Simulation summary

* potassium tetrafluoroferrate(III) (space group Cmcm): DFT-r2SCAN density 3.11 g/cm³, energy above competing phases -14 meV/atom, cohesive energy 4.33 eV/atom
* BiKNa$_{2}$ (space group Fm$\bar{3}$m): DFT-PBE density 3.86 g/cm³, energy above competing phases 0 meV/atom, cohesive energy 1.79 eV/atom, states at Fermi level 0.003 per eV per atom